Simulation summary

According to RPBE//rev-vdW-DF2, the reaction HN(CH3)2* → N(CH3)2* + H* on Si-terminated tetragonal MoSi2(112) has an E_TS − E_IS, with the adsorbed reactant as initial state of 1.04 eV and a transition-state energy relative to the gas-phase reactant of 0.36 eV.

According to HSE06 on r2SCAN geometries, heavily doped InGaZnO4 (R3m) in which 3.1×10²¹ lutetium atoms per cm³ replace 25% of the zinc atoms (crystalline, Ga and Zn in distinct layers, ordered neutral dopants, lattice constants fixed at pristine r2SCAN values, SOC neglected) (remark: not checked against measurements) has a ratio of free-electron concentration to dopant concentration of 1 and a theoretical band gap E_g of the undoped host of 2.996 eV.

According to harmonic transition-state theory on rev-vdW-DF2, splitting of cyclo[CH(SiH)CHCHCHCH]* into cyclopentadienyl* and SiH* on C54-type TiSi2(111) with Si termination (remark: this method missed its lab check on barriers) has a log10 of the rate constant of the forward reaction in s⁻¹ at 200 °C of 6.9, a log10 of the rate constant of the forward reaction in s⁻¹ at 300 °C of 7.9 and a log10 of the rate constant of the forward reaction in s⁻¹ at 400 °C of 8.6.

At the r2SCAN+rVV10 level, the etch step (*O)3SiF + CHF3(g) → (*O)2SiF2 + *OCHF2 (CHF3 breaking the Si-O back bond) on low-cristobalite SiO2(101) carrying 4.9 single silanol (≡Si–OH) sites per nm² (lateral cell size: 1.63 nm²) shows a position of the slab's highest filled level prior to reaction, with the vacuum level set to zero of -8.21 eV, a lowest unoccupied orbital energy of the initial slab on the absolute vacuum scale of -1.53 eV and a dipole change Δμ per cell along the outward surface normal (TS minus starting surface) of 0.34 e Å.

According to r²SCAN, Pt [Fm-3m] ((001)[100] shear loading, all other σ_ij = 0) (remark: a lower, probably false magnetic state was set aside; so low a stress is rough, and there may be a later peak; sensitive to the electronic smearing) has a true shear stress at a shear strain of 5.2% of 1.43 GPa, a true shear stress at a shear strain of 7% of 1.25 GPa and a true shear stress at a shear strain of 10.5% of -0.71 GPa.

According to ωB97M-V/SMD//B3LYP-D4 with no outer waters, [HfBr(OH)3(H2O)2] in aqueous solution (distorted octahedron, spin multiplicity 1) has an IAO charge on Hf of 1.60 e, a net charge on the Br ligand from IAO population analysis of -0.59 e, a mean q_IAO per OH ligand of -0.45 e, an average IAO charge per water ligand of 0.18 e and an intrinsic atomic orbital (IAO) charge of the most positive hydrogen of 0.442 e.

According to r2SCAN+rVV10, the reaction Zn(CH3)* + F* + CH4(g) → Zn(CH3)2* + HF(g) at a top Zn atom (originally bonded to 4 F and 1 O) on fluorinated wurtzite ZnO(10-10) with 11.9 F/nm² (in-plane supercell area: 1.34 nm2) (remark: not checked against measurements; a state may be metastable; the surface is metastable, as it has a lower form) has a reaction energy of the ligand's uptake of 1.95 eV.

At the r2SCAN+rVV10 level, the reaction H2O(g) → O(surface) + H2(g) on initially bare NiAl(110), after adsorbing 8.7 O per nm² (0.92 nm² cell) (remark: this method missed its lab check; a rebuilt layer, which a real surface needn't reach; r2SCAN+rVV10's magnetism here may be an artefact) shows a mean reaction energy between zero coverage and this coverage of -1.33 eV.

According to r²SCAN, Na migration by the vacancy mechanism in HfN [Fm-3m] (on Hf's site, paired with a vacancy of Hf) has a Q_Bader(Na), lowest-energy state of 0.82 e, a magnetic moment of Na in the lowest-energy state of 0.0 μB, a defect-induced volume change upon relaxation, lowest-energy state of -2.7 Å3 and a shortest Na-N distance in the lowest-energy state of 2.33 Å.

According to r2SCAN+rVV10, a shorted capacitor of polar (Pca21) Hf0.5Zr0.5O2 (001) between Ti-ended TiN(111) electrodes (8 cation planes thick, ordered alloy, rock-salt TiN strained to fit the film, abrupt single-domain model, polarization counted from cubic fluorite, with 1 O removed for each outermost cation at its top interface, polarized away from the top interface, at the interface that the polarization points away from) (remark: not checked against measurements; the film became distorted at an interface) has a density of atomic contacts across the interface between film-side Zr and electrode-side Ti of 13.9 per nm², a minimum distance between Zr in the film and Ti in the electrode of 2.95 Å, an average length of interfacial contacts between Zr atoms of the film and Ti atoms of the electrode of 3.37 Å, a density of atomic contacts across the interface between film-side Hf and electrode-side Ti of 13.9 per nm², a minimum distance between Hf in the film and Ti in the electrode of 2.98 Å and an average length of interfacial contacts between Hf atoms of the film and Ti atoms of the electrode of 3.39 Å.

At the HSE06 on r2SCAN geometries level, β-Ga2O3 (space group C2/m) doped with 3.2×10²¹ cm⁻³ In (8.33% substitution on the Ga sublattice) (neutral impurity under periodic boundary conditions, site surrounded by 6 O, cell held at the undoped r2SCAN lattice, without spin-orbit coupling) (remark: not checked against measurements) shows a M_rms·V_cell for dopant scattering of electrons (q = 0.87 Å⁻¹, states 1.74 eV from E_c) of 19 eV Å³.

According to ωB97M-V//r2SCAN+rVV10, (benzene)(1,3-cyclohexadiene)ruthenium adsorbed on amorphous Si3N4 with 4.3 NH2 and 4.3 NH per nm² (associative (non-dissociative) adsorption at 0.86 nm⁻²) (remark: not checked against measurements; one small patch, and a learned potential made the glass; the surface is metastable, as it has a lower form) has a binding energy to the surface (negative if bound) of -1.05 eV.